With revPBE, we obtain for the (100) surface of Fe4Ni (space group C2/m) (11.5 Å film) a magnetic moment of 2.24 μB per atom.
With GGA-PBEsol, we obtain for MnSbSe₂I (space group C2/m, #12) a magnetic moment of 1.00 μB per atom.
With WC, we obtain for the FeNiB₂(010) surface (space group Amm2, #38) (8.7 Å film) a magnetic moment of 0.34 μB per atom.
With GGA-PBE, we obtain for a sheet of MgFeClI3 a magnetic moment of 0.67 μB per atom.
Calculations on the Zr₂VCoH₆(010) surface (space group Amm2, #38) (3.6 Å film) with r²SCAN yield a magnetic moment of 0.24 μB per atom.
With DFT-LDA, we obtain for Cu2Sb-type MnAlGe (space group P4/nmm) a magnetic moment of 0.57 μB per atom. When MnAlGe (P4/nmm) is measured, the saturation moment per atom is 0.567 μB (Cu2Sb type, spontaneous moment).
With LAK, we obtain for Fe₂SnGe (space group P6̄m2, #187) a magnetic moment of 1.18 μB per atom.
Calculations on a thin (111)-oriented layer of Fe (elemental iron) (about 8 Å thick, with Ag for the outermost Fe) with DFT-LDA yield a magnetic moment of 2.09 μB per atom.